First-principles data

We ran rev-vdW-DF2 on HCO on the (110) surface of molybdenum and found that its d(C_ads–Mo_surf), shortest is 2.13 Å, its d(O_ads–Mo_surf), shortest is 2.06 Å, its d_C–H of the adsorbed species is 1.10 Å and its d_C–O of the adsorbed species is 1.43 Å.